r2SCAN predicts that a neutral germanium vacancy defect (site 1 of 2) in ordered Ge2.5Si0.5N4 (I-4) (periodic cell with 28 atoms) (remark: doubtful) has a max. atomic spin moment ms of 0.567 Bohr magnetons.
PBEsol predicts that a (0 1 0)-oriented surface of cementite-type PPd3 (slab thickness = 3.7 Å) has a surface energy σ of 1.58 J m⁻².
r2SCAN gives ordered W0.8Mo0.2N (P-6m2) a mean density of states in a window of roughly ±0.4 eV centred on EF of 0.526 states/eV per atom.
HSE06@PBE gives a (1 0 0)-oriented surface of ordered Ge0.5Si0.5O2 (Cmmm) (slab thickness = 6.1 Å) an electron affinity (EA) of 4.66 eV.
PET-OMAD-S (machine-learned potential) gives the (001) surface of NbS2 (P42/mnm) (9.9 Å film) a surface energy σ of 0.96 J m⁻².
PBEsol gives a (0 1 0)-oriented surface of Cu2Ni (Immm) (slab thickness = 9.0 Å) (remark: doubtful) a mean density of states in a window of roughly ±0.2 eV centred on EF of 0.808 states/eV per atom.
PBE predicts that a (1 0 0)-oriented surface of Cu5Pd (C2/m) (slab thickness = 12.7 Å) has a mean density of states in a window of roughly ±0.2 eV centred on EF of 0.365 states/eV per atom.
MACE-MPA-0 (machine-learned potential) gives ordered LaNiGa1.5Al0.5 (Cmmm) a formation energy of -0.64 eV per atom.